Calculated properties

1. Al-substituted m-phase Hf0.5Zr0.5O2 (P21/c) with an Al cation fraction of 6.25% and a compensating O-vacancy fraction of 1.56%, lattice-matched to the polar phase's (001) plane under -3% biaxial strain, own minimum-energy orientation, cation disorder from a single Hf15Zr15Al2O63 SQS: HSE06 on r2SCAN+rVV10 geometries (remark: not checked against measurements) highest filled level relative to the polar Pca21 film's (aligned at the anions) -0.04 eV, lowest empty level relative to the polar Pca21 film's (aligned at the anions) -0.04 eV
2. Al-doped antipolar orthorhombic Pbca HfO2 with 6.25% Al on the cation sites and 1.56% charge-compensating O vacancies on the O sites, lattice-matched to the polar phase's (001) plane under -3% biaxial strain, own minimum-energy orientation, cation disorder from a single Hf30Al2O63 SQS: HSE06 on r2SCAN+rVV10 geometries (remark: not checked against measurements) highest filled level relative to the polar Pca21 film's (aligned at the anions) -0.09 eV, lowest empty level relative to the polar Pca21 film's (aligned at the anions) -0.38 eV